Formula & System & Method & Remark & Result \\
\hline
Ti-substituted Pca2₁ Hf0.5Zr0.5O2, 6.25% of cation sites & (001) thin film, in-plane biaxial strain 0%, one Hf15Zr15Ti2O64 quasirandom supercell, homogeneous ferroelectric switching along the Pbcm path in which O²⁻ penetrates the cation planes & LDA & the same calculation in r2SCAN+rVV10 missed its lab check; real films switch at far lower fields & intrinsic coercive field from the maximum slope of the switching path, forward 15.9 MV/cm; homogeneous-switching coercive field from the path's steepest slope, backward 16.1 MV/cm \\
breakdown of RhCl(CO)2 already adsorbed on Al/Rh-terminated RhAl(110) into RhCl(CO)* and CO* & - & harmonic transition-state theory on optB88-vdW//rev-vdW-DF2 & the same calculation in rev-vdW-DF2 missed its lab check on barriers; it probably has a faster way to split & log10 of the forward rate coefficient in s⁻¹ at 200 °C 11.1; log10 of the forward rate coefficient in s⁻¹ at 300 °C 11.5; log10 of the forward rate coefficient in s⁻¹ at 400 °C 11.7; log10(k_rev/s⁻¹) at 300 °C, per site at unit coverages 4.7; common logarithm of the reaction probability per molecule striking the surface from the gas at 300 °C 0.0 \\
the reaction Me-amd* + N2H4* → HMe-amd* + NH2NH* on Ru(10-11) & HMe-amd: N,N'-dimethylacetamidine, Me-amd: N,N'-dimethylacetamidinate & RPBE//rev-vdW-DF2 & - & transition-state energy relative to the separately adsorbed reactants 0.84 eV \\
the reaction SiH2I* → SiH2* + I* on Co/Si-terminated CoSi(100) & - & optB88-vdW//rev-vdW-DF2 & the same calculation in rev-vdW-DF2 missed its lab check; the saddle has no imaginary mode on a rigid slab; the top lies below the separated reactants or products & barrier height from the adsorbed reactant to the transition state 0.12 eV \\